At the HISS level, P on Si's site next to interstitial O in α-quartz SiO2 in P3221 (net spin 0 μB at charge +1 and 1 μB at charge 0, in a metastable form at charge 0) (remark: a lower electronic state was found; one vibration describes it poorly; such barriers missed their lab check, and real ones can be far lower) shows a classical capture barrier from the configuration-coordinate curves (hole capture at charge 0) of 0.17 eV.
At the LC-ωPBE-D3(BJ)/SMD//B3LYP-D4 with no outer waters level, the aqueous conversion of [Ru(C2H7NO)(OH)(H2O)4]⁺ (octahedral, singlet, ligand bound by 1 amine N, protonated at alcohol O) to [Ru(C2H6NO)(H2O)4]⁺ (octahedral, singlet, ligand bound by 1 alcohol O and 1 amine N) (balanced by liquid water; ligand, in any protonation state: ethanolamine) (remark: not checked against measurements) shows a standard Gibbs energy change at 25 °C of -9.8 kJ/mol.
At the r2SCAN with half a core hole level, an O atom (neighbours In at 2.12 Å (which has 5 O), In at 2.18 Å (5 O), In at 2.19 Å (5 O), In at 2.23 Å (6 O); 2.71 Å from the defect) at an O vacancy (charge +2; the missing O was bonded to 2 In, 1 Ga and 1 Zn; nearest metals In at 2.3 Å, In at 2.5 Å, Ga at 2.5 Å, Zn at 2.5 Å and In at 3.3 Å) in amorphous multicomponent oxide with In, Ga and Zn cations in a mole ratio of 1:2:1 (remark: such values missed their lab check; a learned potential made the glass) shows a shift of the onset of the O K-edge absorption (relative to the same atom without the defect) of -0.52 eV and a shift of the centroid of the O K-edge absorption (relative to the same atom without the defect) of -0.17 eV.
According to r2SCAN, Cr incorporated on the Al sublattice (CrAl) in Ti2AlN in P6_3/mmc (remark: not checked against measurements) has a solution energy (against bulk Cr and bulk Al) of 1.46 eV.
At the rev-vdW-DF2 level, adsorbed CH2CCHC on Al/Ru-terminated RuAl(110) shows a net Bader charge on the adsorbate of -1.54 e, a work function change on adsorption (one adsorbate per 1.01 nm²) of -0.35 eV and a highest harmonic wavenumber of the adsorbate of 3049 cm-1.
At the r2SCAN level, an O atom (bonded to 1 Ga and 2 Zn; 3.00 Å from the defect) at interstitial H (charge +1; as a hydroxyl; nearest metals Zn at 2.2 Å, Zn at 2.5 Å, Ga at 2.7 Å, Zn at 2.7 Å and Ga at 2.8 Å) in a-Ga-Zn-O (cation ratio Ga:Zn = 1:1) (remark: not checked against measurements; a learned potential made the glass; includes a lasting rearrangement of the glass; without the cell's charged background, about 0.2 eV higher per unit of positive charge; with the core hole its sign may differ) shows an initial-state O 1s binding-energy shift (relative to its element's mean in the defect-free film) of -0.20 eV and an initial-state O 1s binding-energy shift (relative to the same atom without the defect) of 0.04 eV.
According to LAK with a full core hole on r2SCAN geometries, an O atom (neighbours In at 2.09 Å (which has 6 O), In at 2.12 Å (6 O), In at 2.15 Å (6 O)) in amorphous multicomponent oxide with In, Ga and Zn cations in a mole ratio of 3:1:1 (defect-free, melt-quenched sample 5, broadened by 1 eV, energy scale aligned to the experimental peak of ZnO) (remark: such values missed their lab check; a learned potential made the glass) has an onset of the O K-edge absorption (where the cross-section reaches 0.25 Mb) of 531.31 eV, a centroid of the O K-edge absorption (over 528 to 548 eV) of 538.23 eV, a peak energy of the O K-edge absorption (1st of 2 peaks) of 532.9 eV and a peak energy of the O K-edge absorption (2nd of 2 peaks) of 538.7 eV.
At the rev-vdW-DF2 level, an ordered monolayer of the carboxylic acid C13H23F3O2 (R-COOH → RCOO* + H*, R = 12,12,12-trifluorododecyl, H* on a surface anion) on bare rutile SnO2(110) (4.66 molecules per nm², 2 per cell) (remark: sensitive to the slab's thickness; not every molecule is bonded to the surface; protons moved, so the layer isn't quite the equation's product) shows a number of gauche bonds in the tails of 0 per cell, a mean number of bonds to the surface of 1 per molecule and a mean bond length from the molecule's O to the surface's Sn of 2.17 Å.
According to r2SCAN, a Zn atom (bonded to 4 O; 2.89 Å from the defect) at two interstitial H from a split H2 (charge 0; as one H on metal and a hydroxyl; the metals nearest to either H are Zn at 1.7 Å, Zn at 1.7 Å, Zn at 2.3 Å, Zn at 2.4 Å and Zn at 2.6 Å) in a-In-Zn-O (cation ratio In:Zn = 1:5) (remark: such values missed their lab check; a learned potential made the glass) has a quadrupole coupling C_Q of ⁶⁷Zn of 16.5 MHz and a field-gradient asymmetry η of 0.74.
At the HSE06 on r2SCAN geometries level, β-phase Ga2O3 (C2/m) at a doping level of 1.6×10²¹ cm⁻³ (Pb substituting for 4.17% of the Ga atoms) (neutral impurity under periodic boundary conditions, site surrounded by 6 O, site-symmetry group m (C_s), cell held at the undoped r2SCAN lattice, without spin-orbit coupling) (remark: not checked against measurements; another form is close in energy, and other methods may prefer it) shows a band velocity relative to the undoped band's (corrected for the array's band folding, conduction band, at the level that one electron per dopant would reach) of 0.94, a spectral weight kept by the unfolded band (conduction band, at the level that one electron per dopant would reach) of 77 %, a share of the band on Pb (conduction band, at the level that one electron per dopant would reach) of 4.3 % and a share of the band on the replaced atom before doping (conduction band, at the level that one electron per dopant would reach) of 2.1 %.
According to r2SCAN on HSE06 geometries, a complex of Mg incorporated on the Hf sublattice and Si incorporated on the Hf sublattice (MgHf–SiHf) in m-hafnium oxide (charge -1, spin 1/2, about C1 symmetry, nucleus: O with 1 O at 2.08 Å and 3 Hf at 2.09 to 2.15 Å, 2.08 Å from the atom with the most spin) (remark: this charge is never the stable one; in a test radical the isotropic part was over 25% off the all-electron value) has an isotropic ¹⁷O hyperfine coupling a of -98.3 MHz and an axial ¹⁷O hyperfine coupling b (A∥ = a + 2b) of -72.3 MHz.
According to harmonic transition-state theory on RPBE//rev-vdW-DF2, N2H4(ads) → NH2NH(ads) + H(ads) on acetylacetonate-covered Ir(211) (1.6 ligands/nm²) (1.82 nm² cell, acac: acetylacetonate) (remark: the layer rearranges into a higher form than its reference, and a lower one may exist; the layer has a lower arrangement that the search missed; the layer rearranges into a lower form than its reference; the search may have missed a lower arrangement of the layer) has a log10 of the forward rate constant in s⁻¹ (200 °C) of 6.1, a log10 of the forward rate constant in s⁻¹ (300 °C) of 7.4, a log10 of the forward rate constant in s⁻¹ (400 °C) of 8.3 and a log10 of the backward rate constant in s⁻¹ (300 °C, per site at unit coverages) of 2.7.
At the LDA level, HfO2 in the polar orthorhombic (Pca2₁) phase with anion-site N (3.12%) and compensating vacancies on 1.56% of the O sites (biaxially strained (+2%) (111) film, Hf32O61N2 cell, single-domain polarization reversal passing through the tetragonal phase) (remark: the same calculation in r2SCAN+rVV10 missed its lab check; the tetragonal structure is distorted; real films switch at far lower fields) shows an intrinsic coercive field from the path's steepest slope (forward) of 14.6 MV/cm and an intrinsic coercive field from the path's steepest slope (backward) of 12.5 MV/cm.
At the r2SCAN+rVV10 level, Te-site NH2 substitutional in a freestanding trigonal-prismatic (2H) MoTe2 monolayer (remark: the same atoms are lower as another defect; such values missed their lab check) shows a transition level above valence band (0/-1) of 1.22 eV, a transition level below conduction band (0/-1) of -0.04 eV, a transition level relative to the vacuum level (0/-1) of -3.86 eV, a transition level above valence band (-1/-2) of 1.77 eV, a transition level below conduction band (-1/-2) of -0.60 eV and a transition level relative to the vacuum level (-1/-2) of -3.31 eV.
According to r2SCAN+rVV10, the reaction I* + H* → HI(g) (recombinative desorption) at neighbouring atoms of two dimers in one row (Ge-I and Sn-H) on otherwise H-covered Ge(001) with a (2×1) reconstruction (cell cross-section 2.56 nm² parallel to the surface) (remark: this method missed its lab check on barriers; no saddle was found) has an activation barrier of 2.26 eV.
At the r2SCAN on HSE06 geometries level, W incorporated on the Al sublattice (WAl) in wurtzite aluminum nitride in P6_3mc (charge +2, spin 1/2, about Cs symmetry, nucleus: Al with 4 N at 1.85 to 1.94 Å, 3.21 Å from the atom with the most spin, mean of 2 alike) (remark: the isotropic part lacks core polarization) shows an isotropic ²⁷Al hyperfine coupling a of 26.1 MHz and an axial ²⁷Al hyperfine coupling b (A∥ = a + 2b) of 2.27 MHz.
At the r2SCAN+rVV10 level, the reaction B-O + HBr → B-Br + H-O of one molecule with one B-O bond in borophosphosilicate glass with three B and two P to 14 Si (modelled as Si28B6P4O75) (at one 1.35 Å bond picked as typical, with the attacked B bonded to 3 O, and the leaving O to 1 B and 1 Si at an angle of 142° to the bond) (remark: not checked against measurements; the glass is a bond-switching model) shows an energy of the molecule beside the bond before it reacts (relative to the free gas and the empty glass) of -0.08 eV.
According to r2SCAN ΔSCF, an O atom (of a hydroxyl; neighbours Ga at 1.88 Å (which has 4 O), In at 2.12 Å (6 O); H at 0.994 Å; 0.99 Å from the defect) at interstitial H (charge +1; as a hydroxyl; nearest metals Ga at 2.5 Å, In at 2.7 Å, In at 2.7 Å, Ga at 2.8 Å and In at 3.1 Å) in a-In-Ga-O (cation ratio In:Ga = 1:1) (remark: a learned potential made the glass; without the cell's charged background, about 0.2 eV higher per unit of positive charge) has a core-level O 1s binding-energy shift (relative to its element's mean in the defect-free film) of 0.92 eV.
According to r2SCAN+rVV10, acetic acid adsorbed on bare tetragonal SrTiO3(001), SrO-ended (molecular adsorption, coverage 0.83 nm⁻²) (remark: the real surface's reconstruction is left out; at best metastable, as a reacted form is lower in r2SCAN+rVV10) has a net Bader charge on the adsorbate of -0.34 e and a vacuum level shift on adsorption of 0.39 eV.
At the RPBE on r2SCAN geometries level, Cd_i migration in titanium diboride in P6/mmm (remark: not checked against measurements; may not be converged with the cell's size) shows a solution energy at the highest saddle (against bulk Cd) of 15.40 eV.
According to rev-vdW-DF2, Al(CH3)3I on the (101) face of Al/Cu-terminated θ-CuAl2 (remark: this method missed its lab check) has a formation energy (against Al(s), CH4(g), HI(g) and H2(g)) of -0.21 eV.
According to DD-RSH-CAM, Au incorporated on the Nb sublattice (AuNb) in ferroelectric lithium niobate (remark: this charge state isn't settled) has a distance from the Au atom to its nearest neighbour, O (charge +1) of 1.94 Å, a displacement of the Au atom from the lattice site (charge +1) of 0.23 Å, a distance from the Au atom to its nearest neighbour, O (charge 0) of 1.95 Å, a displacement of the Au atom from the lattice site (charge 0) of 0.16 Å, a distance from the Au atom to its nearest neighbour, O (charge -2) of 1.96 Å and a displacement of the Au atom from the lattice site (charge -2) of 0.14 Å.
According to HSE06, N_O near the a-HfO2/a-SiO2 interface (1.3 Å into the amorphous HfO2 from interface 1, at a site bonded to 3 Hf, Fermi level at the VBM of amorphous HfO2, against N2 molecules and O2 molecules) (remark: one site in one model; includes a wider rearrangement of the stack; not converged with the cell's size; not checked against measurements) has a formation energy (charge +1) of 3.29 eV.
According to PBE0-D3(BJ) on r2SCAN+rVV10 geometries, the reaction Si-N + H2 → Si-H + H-N of one molecule with one Si-N bond in hydrogenated amorphous silicon carbonitride (SiCN:H) with 21% H (modelled as Si46N32C26H28) (at one 1.79 Å bond picked as typical, with the attacked Si bonded to 4 N, and the leaving N to 3 Si at angles of 115° and 124° to the bond) (remark: the same calculation in r2SCAN+rVV10 missed its lab check on reaction energies; the glass is a bond-switching model; this glass's gap and easiest reactions may be those of defects) has a reaction energy (from the free gas and the empty glass, negative if favourable) of 1.20 eV.